{"compound": "monoclinic Eu₂Sn₃O₈", "space_group": "C2/m, No. 12", "method": "DFT (r2SCAN)", "mean Eu Bader volume [Å3]": 19.4, "mean Sn Bader volume [Å3]": 10.6, "mean O Bader volume [Å3]": 15.3}
{"compound": "triclinic MnMo₂F₁₂", "space_group": "P-1, No. 2", "method": "r2SCAN+U+rVV10", "mean Mn Bader volume [Å3]": 9.7, "mean Mo Bader volume [Å3]": 9.1, "mean F Bader volume [Å3]": 14.4}
{"compound": "orthorhombic NaMnUSe₄", "space_group": "Imma, No. 74", "method": "r2SCAN+rVV10", "mean Na Bader volume [Å3]": 9.4, "mean Mn Bader volume [Å3]": 12.1, "mean U Bader volume [Å3]": 20.6, "mean Se Bader volume [Å3]": 34.3}
{"compound": "triclinic C₃₂H₂₈Cu₂N₄O₁₂", "space_group": "P-1, No. 2", "method": "r2SCAN+rVV10", "mean N Bader volume [Å3]": 11.6, "mean H Bader volume [Å3]": 5.5, "mean Cu Bader volume [Å3]": 10.7, "mean C Bader volume [Å3]": 9.1, "mean O Bader volume [Å3]": 16.0}